Calculated properties

Mo(110) with adsorbed BH2F was studied in detailed balance with unit sticking on optB88-vdW//rev-vdW-DF2 (remark: the same calculation in rev-vdW-DF2 missed its lab check on binding energies), where its log10 of the desorption rate constant in s⁻¹ at 200 °C equals -3.5, its log10 of the desorption rate constant in s⁻¹ at 300 °C equals 0.1 and its log10 of the desorption rate constant in s⁻¹ at 400 °C equals 2.5.

CH2CHCHCH2 on Si-terminated tetragonal MoSi2(112) was studied in detailed balance with unit sticking on rev-vdW-DF2 (remark: this method missed its lab check on binding energies), where its log10 of the desorption rate constant in s⁻¹ at 200 °C equals -5.1, its log10 of the desorption rate constant in s⁻¹ at 300 °C equals -1.0 and its log10 of the desorption rate constant in s⁻¹ at 400 °C equals 1.8.

SiCl3N(CH3)2* on Si-terminated C54-TiSi2(111) was studied in detailed balance with unit sticking on optB88-vdW//rev-vdW-DF2 (remark: the same calculation in rev-vdW-DF2 missed its lab check on binding energies), where its log10 of the desorption rate constant in s⁻¹ at 200 °C equals 9.8, its log10 of the desorption rate constant in s⁻¹ at 300 °C equals 11.1 and its log10 of the desorption rate constant in s⁻¹ at 400 °C equals 12.0.

BH2OC(CF3)(CHC(CF3)(O)) adsorbed on the Ru(0001) surface was studied in detailed balance with unit sticking on r2SCAN+rVV10//rev-vdW-DF2 (remark: the same calculation in rev-vdW-DF2 missed its lab check on binding energies), where its log10 of the desorption rate constant in s⁻¹ at 200 °C equals -23.3, its log10 of the desorption rate constant in s⁻¹ at 300 °C equals -15.8 and its log10 of the desorption rate constant in s⁻¹ at 400 °C equals -10.7.

Within detailed balance with unit sticking on rev-vdW-DF2, Ir(211) with adsorbed IrF5 (remark: this method missed its lab check on binding energies) is found to have a log10 of the desorption rate constant in s⁻¹ at 200 °C of -27.8, a log10 of the desorption rate constant in s⁻¹ at 300 °C of -19.7 and a log10 of the desorption rate constant in s⁻¹ at 400 °C of -14.0.

Rh(111) with adsorbed CH3NCH2 was studied in detailed balance with unit sticking on RPBE//rev-vdW-DF2 (remark: the same calculation in rev-vdW-DF2 missed its lab check on binding energies), where its log10 of the desorption rate constant in s⁻¹ at 200 °C equals 11.7, its log10 of the desorption rate constant in s⁻¹ at 300 °C equals 12.7 and its log10 of the desorption rate constant in s⁻¹ at 400 °C equals 13.5.